| Crystal | Symmetry | System | Functional | Remark | Result |
|---|---|---|---|---|---|
| amorphous InGaZnO4 of low density (5.53 g/cm³) | - | O atom (bonded to 2 In and 2 Ga; 2.80 Å from the defect) at an O vacancy holding one H (charge +1; as H on metal; the missing O was bonded to 3 In and 1 Ga; nearest metals Ga at 1.9 Å, In at 2.2 Å, In at 2.4 Å, In at 2.6 Å and Zn at 3.3 Å) | r²SCAN | such values missed their lab check; a learned potential made the glass; includes a lasting rearrangement of the glass | ¹⁷O quadrupolar coupling constant C_Q 3.37 MHz; electric-field-gradient (EFG) asymmetry η 0.71 |
| abstraction SiH2Cl2(g) + H(g) → SiHCl2(g) + H2(g) | - | - | ωB97M-V//ωB97X-D3(BJ) | - | Eckart tunneling correction factor for the highest transition state at 100 °C 2.1; Eckart tunneling correction factor for the highest transition state at 200 °C 1.6; Eckart tunneling correction factor for the highest transition state at 300 °C 1.4; Eckart tunneling correction factor for the highest transition state at 400 °C 1.3 |
| TiBr4 adsorbed on the clean anatase TiO2(101) surface | - | molecularly adsorbed at 0.86 per nm² | RPBE-D3//r²SCAN+rVV10 | not checked against measurements | electronic adsorption energy ΔE_ads, exothermic negative -0.92 eV |
| CuO(Me-amd) on Cu(111) | - | Me-amd: N,N'-dimethylacetamidinate | rev-vdW-DF2 | - | copper–oxygen bond length in the adsorbate 1.83 Å |
| F⁺ fragment ion production via e⁻ + HfF2Cl → HfFCl + F⁺ + 2e⁻ in the gas phase | - | - | B2GP-PLYP-D3(BJ)//ωB97X-D3(BJ) | not checked against measurements | thermochemical onset at 0 K 24.16 eV |
| gaseous MnH⁺ | - | sextet, cation of: manganese monohydride | ωB97X-D3(BJ) | - | charge on the Mn atom from Hirshfeld population analysis (HPA) 1.04 e; charge on the H atom from Hirshfeld population analysis (HPA) -0.04 e; Hirshfeld N_α − N_β for the Mn atom 5.00; Hirshfeld N_α − N_β for the H atom 0.00 |
| an O vacancy holding one H in amorphous In-Ga oxide (In:Ga = 1:1) | - | mean over sites | HSE06 (relaxed in HSE06) | a learned potential made the glass; not checked against measurements; in r2SCAN it would probably ionise first at some sites | min. single-hop energy barrier for hydroxyl formation from H bound to metal, charge state +1 1.19 eV; lowest barrier for a single H hop between metal atoms, charge state +1 1.57 eV |
| NH2- and H-covered GaN(10-10), each outermost Ga bearing one NH2 and each outermost N one H | - | reaction N-GaMe2* + NH3 → N-GaMe(NH2)* + CH4 (co-reactant's ligand exchange; following N-H* + GaMe3 → N-GaMe2* + CH4; the grafted Ga is bonded to one N and one NH2 of the surface), lateral cell area of 0.99 nm² | transition-state theory on r²SCAN+rVV10 | this method missed its lab check on barriers | log k (base 10, s⁻¹) referenced to the adsorbed state, T = 300 °C -3.5; log k (base 10, s⁻¹) referenced to the adsorbed state, T = 400 °C -1.0 |
| W_Ni in NiSi(010) (Ni/Si-terminated, site depth 3.3 Å) | - | unit cell with b < a < c | BEEF-vdW on rescaled rev-vdW-DF2 geometries | the same calculation in rev-vdW-DF2 missed its lab check on pure metals | reaction energy for substituting W for Ni, consuming solid W and forming ferromagnetic solid Ni 1.95 eV; energy of segregation from the corresponding site 5.0 Å deep to this site (negative if favorable) -0.13 eV |
| OSiO(a) → SiO(a) + O(a) on the (110) face of CsCl-prototype RuSi terminated by both Ru and Si | - | - | harmonic transition-state theory on rev-vdW-DF2 | this method missed its lab check on barriers; a pose that displaces a surface atom is lower | log10 of the reverse rate coefficient in s⁻¹ per surface site at 300 °C, for unit coverages of the reacting species 9.3 |
| zinc-blende AlP | F-43m | interstitial Mo | G0W0@r²SCAN + r²SCAN relaxation energies | a lower state may be missing; less sure for a partly filled d or f shell; not converged with the cell's size; not checked against measurements | (1+/0) level relative to the valence band maximum 1.42 eV |
| B-Ta2O5 | C2/c | Cd on Ta's site | DD-RSH-CAM | - | shortest Cd–O bond length, q = +3 2.07 Å; Δr(Cd) from the lattice site, q = +3 0.19 Å; shortest Cd–O bond length, q = +2 2.10 Å; Δr(Cd) from the lattice site, q = +2 0.36 Å; shortest Cd–O bond length, q = +1 2.12 Å; Δr(Cd) from the lattice site, q = +1 0.19 Å |
| amorphous form of Ga2O3 | - | O atom (bonded to 3 Ga; 3.96 Å from the defect) at interstitial H (charge +1; as a hydroxyl; nearest metals Ga at 2.4 Å, Ga at 2.5 Å, Ga at 3.0 Å, Ga at 3.3 Å and Ga at 3.4 Å) | LAK on r²SCAN geometries | such values missed their lab check; a learned potential made the glass | ¹⁷O quadrupolar coupling constant C_Q 5.30 MHz |
| c-BN | - | B self-interstitial (B(i)), charge 0, spin 1/2, about C2v symmetry, nucleus: B with 4 N at 1.52 to 1.57 Å, 4.51 Å from the atom with the most spin, mean of 4 alike | HSE | - | C_Q(¹¹B) 0.23 MHz; EFG asymmetry (V_xx − V_yy)/V_zz 0.66; net spin within the atom's Voronoi cell 0.005 electrons; s-projected spin magnetization within the atom's PAW sphere 0.001 electrons; p-projected spin magnetization within the atom's PAW sphere 0.003 electrons |
| gas-phase bond fission of NbBr4 yielding NbBr3 + Br | - | - | PBE0-D3(BJ)//ωB97X-D3(BJ) | not checked against measurements | BDE at 0 K 3.52 eV |
| amorphous 10:1:1 indium-gallium-zinc oxide | - | O atom (neighbours In at 2.08 Å (which has 5 O), In at 2.17 Å (5 O), In at 2.31 Å (6 O), In at 2.42 Å (6 O); 2.47 Å from the defect) at an O vacancy (charge +2; the missing O was bonded to 4 In; nearest metals In at 2.3 Å, In at 2.4 Å, In at 2.4 Å, In at 2.8 Å and In at 3.4 Å) | r²SCAN ΔSCF | not checked against measurements; a learned potential made the glass; without the cell's charged background, about 0.2 eV higher per unit of positive charge | core-electron binding energy shift ΔCEBE of O 1s from the O mean in the defect-free film -0.06 eV |
| gas-phase dissociation AlMe(OEt) → Al(OEt) + CH3 | - | - | B2GP-PLYP-D3(BJ)//ωB97X-D3(BJ) | not checked against measurements | BDE at 0 K 1.34 eV |
| β-Si3N4(0001) with surface group densities of 6.0 nm⁻² (OH) and 6.0 nm⁻² (NH) | - | pyridine adsorbed, slab cell with a surface area of 1.50 nm² | transition-state theory on HSE06-D3(BJ)//r²SCAN+rVV10 | not checked against measurements; the slab has a lower form | activation energy for molecular desorption from the Arrhenius equation at 250 °C 0.73 eV; log10 of the rate constant for non-dissociative desorption in s⁻¹ at 150 °C 7.6; log10 of the rate constant for non-dissociative desorption in s⁻¹ at 250 °C 9.3; log10 of the rate constant for non-dissociative desorption in s⁻¹ at 350 °C 10.4; log10 of the rate constant for non-dissociative desorption in s⁻¹ at 450 °C 11.2 |
| the gas-phase dissociative ionization e⁻ + InMe2Et → InMe2⁺ + C2H5 + 2 e⁻ | - | - | ωB97M-V//ωB97X-D3(BJ) | not checked against measurements | thermochemical onset at 0 K 8.31 eV |
| the reaction cyclo[CCHCH(O)CHCHCH]* → cyclo[CCCH(O)CHCHCH]* + H* on Ir(211) | - | - | rev-vdW-DF2 | - | length of the breaking C-H bond in the transition state 1.49 Å; ν_imag of the transition state (magnitude, slab frozen) 737 1/cm; q_ads(TS), net Bader charge -0.78 e; zero-point vibrational energy correction to the forward reaction barrier -0.17 eV |
| clean AlN(11-20) | - | reaction SiH4(g) → SiH3* + H* (dissociative adsorption; SiH3 goes to the N atom and H to the Al atom) at two bonded surface atoms (bare Al and bare N), 1.07 nm² cell | rev-vdW-DF2//r²SCAN+rVV10 | r2SCAN+rVV10 missed its lab check on barriers | surface reaction barrier from the adsorbed reactant, E_act 0.07 eV; transition-state energy relative to the separated reactants -0.68 eV; activation energy for the back reaction 0.89 eV |
| nitrogen incorporated in place of oxygen in an amorphous In-Ga-O network (In-to-Ga ratio of 1 to 2) | - | site: O, original coordination: 4 Ga (1.88, 1.94, 2.03, 2.07 Å) | HSE | a learned potential made the glass; not checked against measurements, and a related check on crystals missed; a single hole may be bound too weakly; one site in one model | effective U of the defect -0.48 eV |
| bare amorphous Al2O3 | - | surface Al atom (bonded to 3 O, and to Cl of the adsorbate; 0.2 Å below the adsorbate-free surface's top heavy atom) beside intact adsorbed HfCl4, coverage 0.90 per nm² | PBEsol ΔSCF on r²SCAN+rVV10 geometries | its lab check passed, but had no case like this; one small patch, and a learned potential made the glass; at best metastable, as a reacted form is lower | Al 2p3/2 relative binding energy (substrate line set to zero) 0.07 eV |
| dissociative attachment (e + Bi(NH2) → NH2⁻ + Bi, gas phase) | - | - | r²SCAN-D4//ωB97X-D3(BJ) | not checked against measurements | thermochemical onset at 0 K 1.43 eV |